DFT results

Task: estimate the r2SCAN meta-GGA result for calcium chromate(VI) [#88].
Answer: specific isochoric heat capacity cv at T = 298 K 0.700 J g⁻¹ K⁻¹

Q: What does r2SCAN meta-GGA give for ErMoO4Cl [#12]?
A: The specific isochoric heat capacity cv at T = 298 K is 0.378 J g⁻¹ K⁻¹.

Task: estimate the r2SCAN meta-GGA result for Ti6O11(OH)2 [C2/m].
Answer: specific isochoric heat capacity cv at T = 298 K 0.731 J g⁻¹ K⁻¹

Task: estimate the r²SCAN+U result for infinite-layer SrFeO2.
Answer: specific isochoric heat capacity cv at T = 298 K 0.486 J g⁻¹ K⁻¹

Task: estimate the r2SCAN meta-GGA result for KScHBP2O9 [#2].
Answer: specific isochoric heat capacity cv at T = 298 K 0.749 J g⁻¹ K⁻¹

Q: What does r²SCAN+rVV10 give for Ba3OTe2 [#62]?
A: The specific isochoric heat capacity cv at T = 298 K is 0.211 J g⁻¹ K⁻¹.

Task: estimate the r2SCAN meta-GGA result for MgInGaF6 [#149].
Answer: specific isochoric heat capacity cv at T = 298 K 0.586 J g⁻¹ K⁻¹

Task: estimate the r2SCAN meta-GGA result for MgGa2GeO6 [#15].
Answer: specific isochoric heat capacity cv at T = 298 K 0.550 J g⁻¹ K⁻¹

Task: estimate the r²SCAN+rVV10 result for NaClO2·3H2O [P-1].
Answer: specific isochoric heat capacity cv at T = 298 K 1.26 J g⁻¹ K⁻¹

Task: estimate the r²SCAN+rVV10 result for TcO3F [P21/c].
Answer: specific isochoric heat capacity cv at T = 298 K 0.549 J g⁻¹ K⁻¹

Task: estimate the r²SCAN+rVV10 result for SrSnS2 [#14].
Answer: specific isochoric heat capacity cv at T = 298 K 0.348 J g⁻¹ K⁻¹

Q: What does r2SCAN meta-GGA give for full-Heusler Fe2TiSi?
A: The specific isochoric heat capacity cv at T = 298 K is 0.446 J g⁻¹ K⁻¹.

Task: estimate the r²SCAN+U result for MgNiO2 [#166].
Answer: specific isochoric heat capacity cv at T = 298 K 0.667 J g⁻¹ K⁻¹

Q: What does r2SCAN meta-GGA give for BaHf(PO4)2 [#147]?
A: The specific isochoric heat capacity cv at T = 298 K is 0.400 J g⁻¹ K⁻¹.

Q: What does r²SCAN+rVV10 give for Ba2BiInSe5 [#36]?
A: The specific isochoric heat capacity cv at T = 298 K is 0.220 J g⁻¹ K⁻¹.

Task: estimate the r2SCAN meta-GGA result for SrCu(SO4)2 [#2].
Answer: specific isochoric heat capacity cv at T = 298 K 0.577 J g⁻¹ K⁻¹

Q: What does r²SCAN+U give for MgZnMn2O6 [#146]?
A: The specific isochoric heat capacity cv at T = 298 K is 0.607 J g⁻¹ K⁻¹.

Q: What does r2SCAN meta-GGA give for β-zinc metaphosphate?
A: The specific isochoric heat capacity cv at T = 298 K is 0.639 J g⁻¹ K⁻¹.

Task: estimate the r2SCAN meta-GGA result for Ba4PdTi2O10 [#64].
Answer: specific isochoric heat capacity cv at T = 298 K 0.377 J g⁻¹ K⁻¹

Task: estimate the r2SCAN meta-GGA result for BaSrAg2Se2F2 [#99].
Answer: specific isochoric heat capacity cv at T = 298 K 0.300 J g⁻¹ K⁻¹

Task: estimate the r2SCAN meta-GGA result for Ca2LaTaO6 [Pc].
Answer: specific isochoric heat capacity cv at T = 298 K 0.405 J g⁻¹ K⁻¹

Q: What does r2SCAN meta-GGA give for RbEr(SeO3)Cl2 [P21/c]?
A: The specific isochoric heat capacity cv at T = 298 K is 0.375 J g⁻¹ K⁻¹.

Q: What does r2SCAN meta-GGA give for RbGdW2O8 [#15]?
A: The specific isochoric heat capacity cv at T = 298 K is 0.307 J g⁻¹ K⁻¹.

Q: What does r2SCAN meta-GGA give for NaHoS2 [#166]?
A: The specific isochoric heat capacity cv at T = 298 K is 0.369 J g⁻¹ K⁻¹.

Task: estimate the r²SCAN+rVV10 result for α-lanthanum(III) sulfide.
Answer: specific isochoric heat capacity cv at T = 298 K 0.312 J g⁻¹ K⁻¹

Q: What does r²SCAN+rVV10 give for KNdS2 [R-3m]?
A: The specific isochoric heat capacity cv at T = 298 K is 0.380 J g⁻¹ K⁻¹.

Q: What does r2SCAN meta-GGA give for L-LiTa3O8?
A: The specific isochoric heat capacity cv at T = 298 K is 0.329 J g⁻¹ K⁻¹.

Task: estimate the r2SCAN meta-GGA result for lanthanum pyrosilicate [#1].
Answer: specific isochoric heat capacity cv at T = 298 K 0.431 J g⁻¹ K⁻¹

Task: estimate the r²SCAN+U result for V2Si4O11 [P-1].
Answer: specific isochoric heat capacity cv at T = 298 K 0.688 J g⁻¹ K⁻¹

Q: What does r²SCAN+rVV10 give for Sn2O(C4O4)·H2O [#12]?
A: The specific isochoric heat capacity cv at T = 298 K is 0.531 J g⁻¹ K⁻¹.

Q: What does r²SCAN+rVV10 give for NaSrP [#189]?
A: The specific isochoric heat capacity cv at T = 298 K is 0.499 J g⁻¹ K⁻¹.

Task: estimate the r²SCAN+rVV10 result for AgScTe2 [#164].
Answer: specific isochoric heat capacity cv at T = 298 K 0.238 J g⁻¹ K⁻¹